Calculated properties

compound	space group	case	functional	remark	result
the second transition state in the aqueous cleavage of the Ge-Si bond of Ge(SiH3)3-SiH3 (a cluster model of SiGe) by water (helped by NH3)	-	3 further explicit waters, etchant at 1 mol/L, direct path with no adduct; at this point: H transfer	B3LYP-D4/C-PCM	-	Ge-Si bond distance (bond to the leaving group) 4.114 Å; modulus of the imaginary frequency ωi 1158 1/cm
Si–Br bond scission via acid hydrolysis with H3O⁺(aq) in the post-halogen-etch silicon model cluster Si(SiH3)3–Br	-	A-type (associative) path, +1 explicit H2O, 1 M etchant	LC-ωPBE-D3(BJ)/SMD//B3LYP-D4	this method missed its lab check; no saddle was found, so a constrained structure stands in for it; with so few waters the separated reactants lie too high, so the etchant seems too reactive	Gibbs free energy of the first transition state (Si-O bond formation) relative to the separated reactants at 25 °C 85.9 kJ mol⁻¹; ΔG of TS2 vs. separated reactants (Si–Br cleavage, 25 °C) 122.0 kJ mol⁻¹
bare Pt(111)	-	ordered monolayer of the alkyne C10H18 (R-C≡CH → RCC* + ½ H2, R = octyl), 5 molecules per nm², 1 per cell	BEEF-vdW on rev-vdW-DF2 geometries	this kind of calculation missed its lab check; such changes were mostly too negative	work function change upon coating -2.15 eV
aqueous conversion of [Ge(HPO4)(H2PO4)(OH)3(H2O)]²⁻ (octahedral, singlet, ligand bound by 2 phosphoryl O, protonated at phosphoryl O ×3) to [Ge(HPO4)(H2PO4)(OH)3]²⁻ (trigonal bipyramidal, singlet, ligand bound by 2 phosphoryl O, protonated at phosphoryl O ×3)	-	balanced by liquid water; ligand, in any protonation state: phosphate	ωB97M-V/SMD//B3LYP-D4 with 12 explicit outer waters and a learned potential's vibrations	not checked against measurements; unsure by about 10 kJ/mol	standard Gibbs energy change at 25 °C 10.0 kJ mol⁻¹
MgO	-	Na_{Mg}-H_{i}, charge -1, spin 1/2, about C3v symmetry, nucleus: Mg with 1 H at 1.86 Å and 6 O at 2.09 to 2.19 Å, 1.86 Å from the atom with the most spin, mean of 3 alike	HSE06	this charge is never the stable one; the isotropic part lacks core polarization	isotropic part of the ²⁵Mg hyperfine tensor 2.16 MHz; anisotropic ²⁵Mg hyperfine coupling constant b (A∥ = a + 2b) -0.83 MHz
Ti5Si3	P63/mcm	diffusion of interstitial Ge	r2SCAN	not checked against measurements	energy barrier for migration parallel to [001] 2.50 eV; upper limit on the migration energy for diffusion in all three dimensions 5.19 eV; transition-state solution energy of Ge, highest saddle, vs. elemental bulk Ge 2.40 eV; E_int − E_min, with E_int for the true interstitial and E_min for the lowest-energy form, on a host site 0.04 eV; activation energy for migration as a true interstitial, with no stop on a host atom's site 2.46 eV
inward diffusion of B at the Ru(10-10) surface	-	1.4 B atoms/nm², from its most stable site on the surface to that up to 2.15 Å deep	rev-vdW-DF2	not checked against measurements	overall classical barrier height (ZPE excluded) 1.50 eV; zero-point energy correction to the barrier -0.01 eV; prefactor of the rate constant at 300 °C 6.4e+12 s⁻¹
alpha-quartz SiO2	-	V_{O}-H_{i}, total spin moment of 0 μB in the +3 charge state and 1 μB in the +2 charge state	DD-r2SCAN	one charge is never the lowest (negative U); the pair isn't bound at some charges; an unsure charge correction; such values missed their lab check	relaxation energy in charge state +3, from the equilibrium geometry of charge state +2 2.20 eV; Huang-Rhys parameter for charge state +3, from the relaxed geometry of charge state +2 61; effective phonon energy ħΩ in charge state +3, along the +3/+2 configuration coordinate 32 meV; relaxation energy in charge state +2, from the equilibrium geometry of charge state +3 2.65 eV; Huang-Rhys parameter for charge state +2, from the relaxed geometry of charge state +3 58; effective phonon energy ħΩ in charge state +2, along the +3/+2 configuration coordinate 42 meV
Rh	Fm-3m	random substitution of rhodium by bromine, concentration of 2.9 per 100 host sites	LDA on PBEsol geometries	-	Fermi-level DOS per atom 1.2 states/(eV atom)
gaseous Hf(NMe2)(OEt)	-	name: (dimethylamido)(ethoxo)hafnium	CCSD(T)//ωB97X-D3(BJ)	not checked against measurements	vertical ionization potential 6.32 eV; AIE 6.02 eV
an extra Ir atom in amorphous Sc2O3	-	mean over cells' lowest sites	PBEsol on r2SCAN geometries	not checked against measurements; a learned potential made the glass	(3+/+) thermodynamic transition level above the valence band edge 1.47 eV; (+/-) thermodynamic transition level above the valence band edge 2.49 eV
S-covered Au(100) at a coverage of 5.9 S atoms/nm², starting from the clean surface	-	1.34 nm² surface cell	r2SCAN+rVV10	a rebuilt layer, which a real surface needn't reach	no. of broken back bonds (whole cell) 28
the reaction NiCl2* + Si* → NiCl* + SiCl* on Si-terminated NiSi2(111) precovered with 15.6 Si per nm²	-	1.15 nm² cell	RPBE//rev-vdW-DF2	this method puts whole depositions too far uphill; an adsorbed state may be short-lived; it may split as it lands; the surface itself rearranges	ΔE_rxn (species adsorbed separately) -0.66 eV
(CH3)2NNH2 adsorbate on Mo(110) precovered with ethylcyclopentadienyl at an areal density of 2.3 nm⁻²	-	surface cell area 1.75 nm²	rev-vdW-DF2	-	d(N_ads–Mo_surf), shortest 2.29 Å; C–N bond length in the adsorbate 1.46 Å; N-N bond length of the adsorbed species 1.46 Å
Ge4Se3S	P-1	Bi_{Ge}, at the 2i position of the ordered alloy, a site surrounded by 1 S and 2 Se atoms at 2.53 Å on average	DD-RSH-CAM	-	minimum Bi–S interatomic distance in charge state +1 2.62 Å; displacement of Bi from the lattice site in charge state +1 0.16 Å; minimum Bi–Se interatomic distance in charge state -1 2.84 Å; displacement of Bi from the lattice site in charge state -1 0.52 Å
hydroxylated w-ZnO(0001) with a bridging OH coverage of 5.6 nm⁻²	-	N atom (bonded to 2 C and Si, and to Zn of the surface) of intact adsorbed SiMe3(NMe2), θ = 0.92 nm⁻²	r2SCAN ΔSCF on r2SCAN+rVV10 geometries	not checked against measurements; the slab has an unscreened polarization field; a bond of the surface opens	N 1s binding energy shift vs. N bound to 2 C and Si in gas-phase DMATMS -0.72 eV; initial-state contribution to the N 1s core-level shift relative to N bonded to 2 C and Si in gas-phase SiMe3(NMe2) 0.83 eV; electronic relaxation component of the N 1s core-electron binding energy (CEBE) shift from N coordinated by 2 C and one Si in gas-phase N,N-dimethyltrimethylsilylamine -1.55 eV
rearranged form of amorphous Al2O3 with F, after adsorbing 7.2 HF per nm²	-	removal of one surface atom as H2O(g), 1.11 nm² cell	rev-vdW-DF2//r2SCAN+rVV10	not checked against measurements; a rebuilt layer, which a real surface needn't reach; an upper bound; one patch of a glass that a learned potential made	removal energy at the easiest site found, with any ligands taken from the surface 1.26 eV
protolytic elimination of HCl from RhCl(CO)2 + CH3CH2OH to form Rh(CH3CH2O)(CO)2 in the gas phase	-	-	ωB97X-D3(BJ)	-	ΔS_rxn at 298 K and 1 bar -34.3 J/(mol K); zero-point vibrational energy contribution to the heat of reaction -14.7 kJ mol⁻¹
GaN	-	Li_{Ga}-Zn_{Ga}, charge -1, spin 1, about Cs symmetry, nucleus: Zn with 4 N at 2.00 to 2.03 Å, part of the defect, 3.29 Å from the atom with the most spin	DD-PBE0 on HSE06 geometries	the isotropic part lacks core polarization	⁶⁷Zn Fermi contact parameter a -12.3 MHz; ⁶⁷Zn anisotropic hyperfine constant b (A∥ = a + 2b) -1.92 MHz
RuTi	Pm-3m	Be on Ru's site	r2SCAN	-	Bader charge on Be 0.12 e; magnetic moment on the Be atom 0 μ_B; defect relaxation volume -2.0 Å³; shortest Be-Ti interatomic distance 2.64 Å; shortest Be-Ru interatomic distance 3.03 Å
O-site F dopant in low-density a-InGaZnO4 (5.53 g/cc)	-	first shell of the O site before the defect is introduced: Zn at 1.96 Å, In at 2.05 and 2.07 Å	HSE06	a learned potential made the glass; not checked against measurements; one site in one model	Fermi level, counted upwards from the conduction band minimum, at which the ion takes two electrons and parts into a neutral O vacancy and a distant ion (charge +1) 0.29 eV
fluorinated m-ZrO2(-111) with 18.0 F/nm²	-	reaction Zr(CH3)3* + F* + CH4(g) → Zr(CH3)4* + HF(g) at a top Zr atom (originally bonded to 6 F; already out on the surface, 6.4 Å from its lattice site), rebuilt surface, 1.33 nm² simulation cell	r2SCAN+rVV10	not checked against measurements; the surface has many rebuilt forms, and lower ones may exist; the surface is metastable, as it has a lower form	energy change on ligand uptake 3.27 eV
bare TiN(100) surface	-	band of the Ti-N stretch of N bonded to Mo and five Ti (one mode per cell) at the reacting site after the step MoO2Cl2 → MoO2Cl* + Cl*, cell area 1.2 nm²	r2SCAN+rVV10	not checked against measurements; the product may have lower forms	out-of-plane IR intensity per cell 0.0 km/mol
a-In-Zn-O (cation ratio In:Zn = 5:1)	-	O atom (bonded to 3 In and 1 Zn; 3.52 Å from the defect) at an O vacancy (charge +2; the missing O was bonded to 3 In and 1 Zn; nearest metals Zn at 2.1 Å, In at 2.4 Å, In at 2.5 Å, In at 2.6 Å and In at 3.1 Å)	HSE06 on r2SCAN geometries	such values missed their lab check; a learned potential made the glass	C_Q(¹⁷O) 1.49 MHz
aqueous-phase Si-H cleavage reaction between HF and the Si(SiH3)3-H cluster representing silicon	-	1 extra explicit H2O, 1 M etchant, direct path, no adduct	r2SCAN-D4/SMD//B3LYP-D4	this method missed its lab check	Gibbs free energy of the reactant complex relative to the separated reactants at 25 °C 24.1 kJ mol⁻¹; Gibbs free energy of activation for Si–F bond formation, Si–H bond cleavage and 2 H transfers at 25 °C relative to the separated reactants 139.0 kJ mol⁻¹; G_rel of the product complex (25 °C, reference: infinitely separated reactants) -23.0 kJ mol⁻¹
InP	F-43m	ordered alloy with Be substituting for 1 of 8 In atoms, F-43m In7BeP8 cell, zero net charge, (111)[11-2] shear deformation with all other strains free to relax	r2SCAN	-	true (Cauchy) shear stress when sheared by 39.4% 4.94 GPa
Mo3Al	Pm-3n	unsupported nanowire of diameter 0.74 nm with its axis along [111], made, 24-atom Al6Mo18 repeat unit	r2SCAN	magnetic here, unlike the bulk, perhaps spuriously; functionals differ widely on its moments; another spin state competes; another spin state is nearly tied, and may conduct very differently	maximum atomic magnetic moment 0.31 μ_B; minimum local magnetic moment (negative if antiparallel to the largest) -0.31 μ_B; net magnetic moment per 24-atom cell (sum of atomic moments) 0.00 μ_B
polar orthorhombic (Pca21) HfO2 with Ca on 3.12% of the cation sites, compensating vacancies on 1.56% of the O sites and uncompensated vacancies on 1.56% of the O sites	-	stress-free, one quasi-random Hf31CaO62 cell, single domain, axis 1 the long one and 3 along the polarization as counted from fluorite	r2SCAN+rVV10	-	clamped-ion piezoelectric constant e33 0.57 C/m²; e33 − e33^(0), with e33^(0) the clamped-ion term -1.96 C/m²; clamped-ion component C33 of the elastic tensor 438 GPa
B1 MgO in which 2 Mg atoms are replaced by B and 2 O atoms by N, in 16 formula units	-	lowest arrangement found, stress-free, space group Cc	r2SCAN+rVV10	not checked against measurements; the rock-salt cell is probably only metastable	average Mg–ligand bond length 2.096 Å; d_min of Mg bonds 1.947 Å; effective CN of Mg atoms 5.7; largest deviation of Mg from its ideal lattice site 0.24 Å; average B–ligand bond length 1.433 Å; d_min of B bonds 1.414 Å
Si–Cl bond-breaking reaction in water between HF and the Si(SiH3)3–Cl cluster model of halogen-etched Si	-	explicit solvation by 6 further H2O, 1 mol dm⁻³ etchant, by an associative mechanism	ωB97M-V/SMD//B3LYP-D4	this method missed its lab check	electronic complexation energy (reactant complex minus separated reactants) -33.4 kJ mol⁻¹; relative electronic energy of the adduct intermediate (separated reactants set to zero) -65.0 kJ mol⁻¹; electronic energy of the post-reaction complex with respect to the separated reactants -81.7 kJ mol⁻¹
V_Si decorated with H near the a-SiO2/a-InGaZnO4 interface	-	distance from interface 1 into the amorphous SiO2: 1.8 Å	TASK	one site in one model; one charge is only metastable; includes a wider rearrangement of the stack; a broken-symmetry spin state; the same calculation in HSE06 missed its lab check	+2/+1 CTL referenced to the VBM of amorphous InGaZnO4 -1.48 eV
reaction of adsorbed MoO2Cl2 with adsorbed SiI3 to adsorbed MoO2Cl and adsorbed SiClI3 on Si-terminated hexagonal MoSi2(10-11)	-	-	harmonic transition-state theory on r2SCAN+rVV10//rev-vdW-DF2	the same calculation in rev-vdW-DF2 missed its lab check on barriers; the surface itself rearranges; an adsorbate has partly split; a lower path, on which other bonds change too, may exist	log10 of the forward rate constant in s⁻¹ at 200 °C, per site at unit coverages -14.7; log10 of the forward rate constant in s⁻¹ at 300 °C, per site at unit coverages -9.8; log10 of the forward rate constant in s⁻¹ at 400 °C, per site at unit coverages -6.4